Computed values

According to ωB97X-D3(BJ), gaseous MoF5(NiPr2)⁺ (doublet, cation of: (diisopropylamido)pentafluoromolybdenum) (remark: the ion is at best metastable) has a maximum Hirshfeld net spin (α − β) at any one fluorine centre of 0.02 and a summed Hirshfeld spin population over the diisopropylamido ligand atoms of 0.92.